Computed values

HSE06 (partly with r2SCAN force constants) + T-matrix and Boltzmann transport gives a P_Zn center in ZnSe (zinc monoselenide) (1×10²⁰ cm⁻³ of defects in the +1 charge state, neglecting phonon-carrier scattering) (remark: the same calculation in r2SCAN missed its lab check on dopants that give free carriers; the defect's scattering is probably a little low; from a small supercell, whose images affect the defect strongly; rough, as an atom is too loosely held to be harmonic) a mean inverse phonon lifetime at 0.5 THz from defect-induced force-constant changes alone of 58 ns⁻¹, a mean inverse phonon lifetime at 1 THz from defect-induced force-constant changes alone of 110 ns⁻¹, a mean inverse phonon lifetime at 1.5 THz from defect-induced force-constant changes alone of 71 ns⁻¹, a mean inverse phonon lifetime at 2 THz from defect-induced force-constant changes alone of 53 ns⁻¹ and a mean inverse phonon lifetime at 3 THz from defect-induced force-constant changes alone of 48 ns⁻¹.